According to PBEsol, orthorhombic RbKNaTiOF₅ [Imm2, #44] (remark: doubtful: the cell and its end members may not have kept one structure) has a ΔE_mix vs. I4mm K₂NaTiOF₅ and I4mm Rb₂NaTiOF₅ of 1.284 meV/atom.